Calculated properties

* amorphous HfO2 surface with an OH density of 6.7 nm⁻², tris(methylcyclopentadienyl)yttrium adsorbed on a full inhibitor layer of (dimethylamino)trimethylsilane (bound by SiMe3(NMe2) + H* → SiC3H9* + C2H7N; 2.5 per nm²), 1.19 nm² cell: transition-state theory on optB88-vdW//r²SCAN+rVV10 (remark: not checked against measurements; one patch of a glass that a learned potential made; with estimated vibrations) kB T² d ln k_des/dT for molecular desorption at 250 °C 1.10 eV, log10 of the rate constant for non-dissociative desorption in s⁻¹ at 150 °C 5.1, log10 of the rate constant for non-dissociative desorption in s⁻¹ at 250 °C 7.6, log10 of the rate constant for non-dissociative desorption in s⁻¹ at 350 °C 9.3
* dried amorphous SiO2, with strained, exposed Si and 1.4 free OH per nm², bis(ethylcyclopentadienyl)ruthenium adsorbed on a full inhibitor layer of aniline (bound by aniline → C6H6N* + H*; 1.4 per nm²), 1.45 nm² cell: transition-state theory on ωB97M-V//r²SCAN+rVV10 (remark: not checked against measurements; one patch of a glass that a learned potential made; the slab has a lower form; with estimated vibrations) kB T² d ln k_des/dT for molecular desorption at 250 °C 0.97 eV, log10 of the rate constant for non-dissociative desorption in s⁻¹ at 150 °C 6.6, log10 of the rate constant for non-dissociative desorption in s⁻¹ at 250 °C 8.9, log10 of the rate constant for non-dissociative desorption in s⁻¹ at 350 °C 10.4
* W(110) (clean surface), WOCl4 adsorbed on a full inhibitor layer of butanethiol (bound by BuSH → C4H9S* + ½ H2; 6.1 per nm²), less one molecule per cell,, 1.48 nm² cell: transition-state theory on r²SCAN+rVV10 (remark: not checked against measurements; it binds more strongly between the inhibitors; the adsorbed precursor is ionized, so this holds only at about one per cell; the reference layer relaxed to a lower form; with estimated vibrations) kB T² d ln k_des/dT for molecular desorption at 400 °C 1.63 eV, log10 of the attempt frequency for molecular desorption in s⁻¹ at 400 °C 16.7, log10 of the rate constant for non-dissociative desorption in s⁻¹ at 250 °C 1.0, log10 of the rate constant for non-dissociative desorption in s⁻¹ at 400 °C 4.5, log10 of the rate constant for non-dissociative desorption in s⁻¹ at 550 °C 6.7
* clean (100)-oriented TiN surface, Mo(CO)6 adsorbed on a full inhibitor layer of N,N-dimethylaniline (bound by PhNMe2 → C8H10N* + ½ H2; 2.2 per nm²), 1.78 nm² cell: transition-state theory on optB88-vdW//r²SCAN+rVV10 (remark: not checked against measurements; with estimated vibrations) kB T² d ln k_des/dT for molecular desorption at 250 °C 0.49 eV, log10 of the rate constant for non-dissociative desorption in s⁻¹ at 150 °C 10.6, log10 of the rate constant for non-dissociative desorption in s⁻¹ at 250 °C 11.7, log10 of the rate constant for non-dissociative desorption in s⁻¹ at 350 °C 12.4
* bare Mo(110), MoCl5 adsorbed on a full inhibitor layer of (dimethylamino)dimethyl(octyl)silane (bound by SiMe2(nOct)(NMe2) → SiC12H28N* + ½ H2; 2.6 per nm²), 1.54 nm² cell: transition-state theory on rev-vdW-DF2//r²SCAN+rVV10 (remark: not checked against measurements; each molecule is taken to wait as the bound ion; the adsorbed precursor is ionized, so this holds only at about one per cell; with estimated vibrations) kB T² d ln k_des/dT for molecular desorption at 400 °C 1.85 eV, log10 of the rate constant for non-dissociative desorption in s⁻¹ at 250 °C -1.0, log10 of the rate constant for non-dissociative desorption in s⁻¹ at 400 °C 3.0, log10 of the rate constant for non-dissociative desorption in s⁻¹ at 550 °C 5.5
* Ru(0001) (clean surface), RuO4 adsorbed on a full inhibitor layer of octylphosphonic acid (bound by OctPO3H2 → PC8H18O3* + ½ H2; 5.7 per nm²), less one molecule per cell,, 1.57 nm² cell: transition-state theory on rev-vdW-DF2//r²SCAN+rVV10 (remark: not checked against measurements; the adsorbed precursor is ionized, so this holds only at about one per cell; the reference layer relaxed to a lower form; with estimated vibrations) kB T² d ln k_des/dT for molecular desorption at 250 °C 1.13 eV, log10 of the rate constant for non-dissociative desorption in s⁻¹ at 150 °C 1.9, log10 of the rate constant for non-dissociative desorption in s⁻¹ at 250 °C 4.5, log10 of the rate constant for non-dissociative desorption in s⁻¹ at 350 °C 6.2
* bare Co(0001), H2O adsorbed on a full inhibitor layer of (dimethylamino)trimethylsilane (bound by SiMe3(NMe2) → SiC5H14N* + ½ H2; 2.0 per nm²), 1.47 nm² cell: transition-state theory on optB88-vdW//r²SCAN+rVV10 (remark: r2SCAN+rVV10 missed its lab check on layers' densities and losses) kB T² d ln k_des/dT for molecular desorption at 250 °C 0.36 eV, log10 of the rate constant for non-dissociative desorption in s⁻¹ at 150 °C 10.4, log10 of the rate constant for non-dissociative desorption in s⁻¹ at 250 °C 11.2, log10 of the rate constant for non-dissociative desorption in s⁻¹ at 350 °C 11.8, log10 of the rate constant for non-dissociative desorption in s⁻¹ at 450 °C 12.1
* amorphous Si3N4 with 4.3 NH2 and 4.3 NH per 100 Å² of surface, HfCl4 adsorbed on a full inhibitor layer of (3-aminopropyl)triethoxysilane (bound by APTES → SiC9H22NO3* + H*; 1.7 per nm²), less one molecule per cell,, 1.16 nm² cell: transition-state theory on HSE06-D3(BJ)//r²SCAN+rVV10 (remark: not checked against measurements; one patch of a glass that a learned potential made; the slab has a lower form; with estimated vibrations) kB T² d ln k_des/dT for molecular desorption at 250 °C 2.65 eV, log10 of the rate constant for non-dissociative desorption in s⁻¹ at 150 °C -12.8, log10 of the rate constant for non-dissociative desorption in s⁻¹ at 250 °C -6.7, log10 of the rate constant for non-dissociative desorption in s⁻¹ at 350 °C -2.7
* amorphous Al2O3 with 7.2 OH per nm², Mo(CO)6 adsorbed on a full inhibitor layer of trimethoxy(phenyl)silane (bound by SiPh(OMe)3 + H* → SiC8H11O2* + CH4O; 1.8 per nm²), 1.11 nm² cell: transition-state theory on HSE06-D3(BJ)//r²SCAN+rVV10 (remark: not checked against measurements; one patch of a glass that a learned potential made; the slab has a lower form; with estimated vibrations) kB T² d ln k_des/dT for molecular desorption at 250 °C 0.50 eV, log10 of the rate constant for non-dissociative desorption in s⁻¹ at 150 °C 10.4, log10 of the rate constant for non-dissociative desorption in s⁻¹ at 250 °C 11.6, log10 of the rate constant for non-dissociative desorption in s⁻¹ at 350 °C 12.3